r²SCAN gives triclinic CuIn3Se5 (P1) a Debye sound velocity of 2.00 km/s, a maximum sound velocity over all directions of 3.62 km/s, a minimum acoustic velocity v_min over all propagation directions of 1.37 km/s, a longitudinal acoustic impedance of the polycrystalline aggregate of 17.7 MRayl and a Cahill minimum thermal conductivity κ_min at 300 K of 0.41 W m-1 K-1. DD-RSH-CAM gives tetragonal BeCN2 (I-4m2) a calculated bandgap of 6.42 eV. Meep, on r2SCAN gives CsCl-type LaCd a wire grid polarizer contrast ratio at 365 nm of 17.2 dB and a 365 nm transmittance as a wire-grid polarizer of 61 %. r2SCAN+rVV10 predicts that the (210) face of cubic La3GaO (Pm-3m) has a surface formation energy of 1.21 J/m^2. r2SCAN+rVV10 gives tetragonal Sn4Se4I (I4/m) a bulk elastic modulus of 32 GPa. Boltzmann equation in PET-OMat, on a structure that the potential relaxed and DFT didn't predicts that tetragonal ZnCo3Fe8O16 (P-4m2) (temperature: 300) has an average fractional linewidth Γ/ω at T = 300 K from the phonon BTE with an ML potential of 1.61 %, a coherence fraction κC/κL at 300 K (MLIP, BTE) of 3.84 %, a proportion of heat-carrying phonon scattering due to 4-phonon interactions at 300 K (Peierls-Boltzmann equation, machine-learning force field) of 3.9 % and a κ-weighted median phonon MFP (MLIP, BTE, 300 K) of 139.8 nm. r2SCAN+rVV10 with the gap of HSE06, with independent particles predicts that Cu2SiTe3 (Cc) has an imaginary refractive index k of the film at 365 nm of 1.66 and a real part of the film's complex refractive index at 365 nm of 3.17. HSE06+D3 gives delafossite LaCuO2 (R-3m) a formation enthalpy of -2.38 eV atom⁻¹. r2SCAN+rVV10 gives monoclinic Ag2CdSnSe3S (Pc) a bulk elastic modulus of 50 GPa. r2SCAN+rVV10 gives zinc-blende BeSe (F-43m) a volume per atom of 17.1 Å³/atom. HSE06, on the structure from r2SCAN+U gives Y2MnFeO6 (P21/c) a high-frequency dielectric constant of 5.00. AMSET without the carriers' screening of phonons (r2SCAN's bands fitted to HSE06's, with spin-orbit coupling) predicts that tetragonal Ag2BeSiTe4 (I-42m) has a S (AMSET, ne = 10¹⁹ cm⁻³, T = 600 K) of -315 μV/K and a Fröhlich scattering rate for electrons in the pristine material at 600 K of 53.6 per ps. r2SCAN+rVV10 predicts that two-layer pseudowollastonite (monocalcium silicate) has a theoretical density of 2.96 g/cc, a ΔE vs. competing phases of 16 meV per atom and a cohesive energy per atom of 6.42 eV atom⁻¹. In the lab, it shows a density of 2.9 g/cm³ (pseudowollastonite). r²SCAN predicts that the (21-31) face of rhombohedral Ti6VO12 (R-3) has a surface formation energy of 1.01 J/m^2. r²SCAN predicts that the (11-1) face of monoclinic Nb2VC2 (C2/c) has a surface formation energy of 2.35 J/m^2. HSEsol predicts that orthorhombic AgSbS (Pnma) has a calculated bandgap of 0.69 eV. r²SCAN predicts that LaScTeO6 (P-31c) has an elastic shear modulus of 56 GPa and an E-modulus of 147 GPa. r²SCAN predicts that tetragonal Zr3TiO8 (I-42m) has a total magnetic moment per atom of 0.00 Bohr magnetons per atom. r²SCAN predicts that orthorhombic Y3ThP4 (Cmmm) has a formation enthalpy of -1.85 eV atom⁻¹. TASK predicts that cubic zinc telluride (ZnTe) (F-43m) has a calculated bandgap of 2.52 eV. In the lab, it shows a band gap of 2.3 eV (bulk). r²SCAN predicts that orthorhombic NaBaSi (Cmcm) has a λ⟨ω²⟩ (r2SCAN, with any SOC correction) of 76 meV² and an α²F-weighted log-average phonon energy from r2SCAN, including any correction for SOC of 13.8 meV. an optimally tuned hybrid with spin-orbit coupling predicts that Ga4TeSe3 (P63mc) has a calculated bandgap of 1.59 eV. Boltzmann equation in the hybrid HSE06 predicts that double perovskite Ba2NiMoO6 (temperature: 300) has a mean ratio of phonon linewidth to phonon frequency at 300 K from the Boltzmann equation with HSE06 force constants of 1.63 % and a coherence fraction κC/κL at 300 K (HSE06, BTE) of 5.06 %. r²SCAN gives RbAlSiO4 (Pna21) a formation enthalpy of -3.02 eV atom⁻¹.